compound, space group, system, theory, remark, result
Mg2AgAlS4, I-42m, "Mg-site Cu (CuMg), sublattice concentration 1/10", PBEsol+SOC, -, total magnetization of the cell 0.992 μB; highest spin moment of any atom 0.290 μB; max. abs. orbital moment on a single atom 0.071 μB
MgCd2ZnSe4, P-42m, "neutral Mg vacancy (VMg), supercell size: 32 atoms", DFT-PBEsol, "doubtful: the moment doesn't fit the electron count, so bands are partly filled on this k-mesh", total magnetization of the cell 0.643 μB; highest spin moment of any atom 0.068 μB
La4Ti3O12, R-3, "La-site Sn (SnLa) (6-fold site), sublattice concentration 1/8", DFT-r2SCAN, -, total magnetization of the cell 1 μB; highest spin moment of any atom 0.227 μB
Cs2NaTlF6, Fm-3m, "neutral Na vacancy (VNa), supercell size: 40 atoms", r2SCAN+D3(BJ)-ATM, -, total magnetization of the cell 1 μB; highest spin moment of any atom 0.101 μB
Pd3ZnO6, Cmmm, "Zn-site Cu (CuZn), sublattice concentration 1/4", r2SCAN+D3(BJ)-ATM, -, total magnetization of the cell 1 μB; highest spin moment of any atom 0.631 μB
strontium orthostannate, P4_2/ncm, "Sr-site Na (NaSr), sublattice concentration 1/8", DFT-r2SCAN, -, total magnetization of the cell 1 μB; highest spin moment of any atom 0.214 μB
cubic potassium tantalate, -, "Ta-site W (WTa), sublattice concentration 1/8", r2SCAN+D3(BJ), doubtful, total magnetization of the cell 0.331 μB; highest spin moment of any atom 0.047 μB
AuAgF6, P312, "neutral Ag self-interstitial (Ag_i), supercell size: 24 atoms", DFT-PBEsol, -, total magnetization of the cell 1 μB; highest spin moment of any atom 0.163 μB
HfZr3O8, C222, "Zr-site Y (YZr) (site 1 of 2), sublattice concentration 1/12", HSE03, -, total magnetization of the cell 1 μB
CuCd2GaS4, Cm, "Ga-site Sn (SnGa), sublattice concentration 1/4", DFT-PBEsol, "doubtful: the moment doesn't fit the electron count, so bands are partly filled on this k-mesh", total magnetization of the cell 0.630 μB; highest spin moment of any atom 0.102 μB
ZrSn3Se8, P-1, "Sn-site Cr (CrSn) (site 1 of 2), sublattice concentration 1/6", DFT (LDA), "doubtful: the moment doesn't fit the electron count, so bands are partly filled on this k-mesh", total magnetization of the cell 2.585 μB; highest spin moment of any atom 2.911 μB
Mn3Fe3Co2Ni4, P4mm, "Ni-site Pt (PtNi) (site 1 of 4), with 25% platinum", AM05, doubtful, total magnetization of the cell 13.08 μB
GaTaO4, Pnc2, "neutral Ga-on-Ta antisite, 24-atom cell", r2SCAN+rVV10, -, total magnetization of the cell 2 μB; highest spin moment of any atom 0.706 μB
zircon-type yttrium orthovanadate, -, "Y-site Pd (Pd_Y), sublattice concentration 1/8", DFT-r2SCAN, -, total magnetization of the cell 1 μB; highest spin moment of any atom 0.591 μB
Cd5HgS2Se4, P3, "Au substituting for Cd (next to 1 S and 3 Se), 1 in 15", r2SCAN+D3(BJ)-ATM, "doubtful: the moment doesn't fit the electron count, so bands are partly filled on this k-mesh", total magnetization of the cell 0.769 μB; highest spin moment of any atom 0.159 μB
B3 aluminum antimonide, -, "Al-site Hf (HfAl), sublattice concentration 1/27", DFT-PBEsol, -, total magnetization of the cell 1 μB; highest spin moment of any atom 0.396 μB
Ca2MnO3, P-3m1, "Mn-site In (InMn), sublattice concentration 1/4", DFT-r2SCAN, "doubtful: the moment doesn't fit the electron count, so bands are partly filled on this k-mesh", total magnetization of the cell 15 μB; highest spin moment of any atom 4.521 μB
In6ReSe7, R3, near pair, DFT-r2SCAN, -, total magnetization of the cell 4 μB; highest spin moment of any atom 1.057 μB
lanthanum tantalate, Cmc2_1, "Ta-site Te (TeTa), sublattice concentration 1/4", DFT-PBEsol, "doubtful: the moment doesn't fit the electron count, so bands are partly filled on this k-mesh", total magnetization of the cell 0.501 μB; highest spin moment of any atom 0.081 μB
MgZnSiO4, C2/m, "In substituting for Si, 1 in 4", DFT-r2SCAN, -, total magnetization of the cell 1 μB; highest spin moment of any atom 0.264 μB
FrTl3I4, Cmmm, "Tl-site Zn (ZnTl) (site 1 of 2), sublattice concentration 1/12", DFT-PBEsol, -, total magnetization of the cell 1 μB; highest spin moment of any atom 0.457 μB
Na2YScSe4, P2/m, "neutral Sc vacancy (VSc), supercell size: 32 atoms", AM05, "doubtful: the moment doesn't fit the electron count, so bands are partly filled on this k-mesh", total magnetization of the cell 1.211 μB; highest spin moment of any atom 0.116 μB
Mg2NiBr6, C2/m, "Br-site Cl (ClBr) (next to 2 Mg and 1 Ni), sublattice concentration 1/18", DFT (LDA), -, total magnetization of the cell 6 μB; highest spin moment of any atom 1.341 μB
glaserite-type Rb3LuP2O8, -, "neutral Rb vacancy (VRb) (7-fold site), supercell size: 42 atoms", DD-RSH-CAM, -, total magnetization of the cell 1 μB
Bi2Ge3O9, P6_3/m, "O-site P (PO) (next to 1 Ge), sublattice concentration 1/18", DFT-r2SCAN, -, total magnetization of the cell 1 μB; highest spin moment of any atom 0.421 μB
NaAlP2Se6, -, "neutral Al vacancy (VAl) in a sheet, supercell size: 40 atoms", DFT-PBEsol, -, total magnetization of the cell 1 μB; highest spin moment of any atom 0.086 μB
Ag2GeS3, Cmc2_1, "Ge-site Re (ReGe), with 25% rhenium", DFT-PBEsol, -, total magnetization of the cell 0.926 μB; highest spin moment of any atom 0.399 μB
elpasolite-type K2LiFeF6, Fm-3m, "F-site O (OF), sublattice concentration 1/24", DFT-r2SCAN, -, total magnetization of the cell 19 μB; highest spin moment of any atom 4.159 μB
AlSeO4F, P-1, "neutral F vacancy (VF), supercell size: 28 atoms", DFT-r2SCAN, -, total magnetization of the cell 1 μB
LiCdPSe4, I-4, "neutral P vacancy (VP), supercell size: 35 atoms", DFT-PBEsol, -, total magnetization of the cell 1 μB; highest spin moment of any atom 0.206 μB
K2AgSb, Cmcm, "Sb-site Se (SeSb), with 12.5% selenium", DFT-r2SCAN, doubtful, total magnetization of the cell 0.245 μB; highest spin moment of any atom 0.009 μB
AuAlClBr3, -, "Se substituting for Br (site 2 of 3) in a sheet, 1 in 18", PBEsol+SOC, -, total magnetization of the cell 0.994 μB; highest spin moment of any atom 0.353 μB; max. abs. orbital moment on a single atom 0.128 μB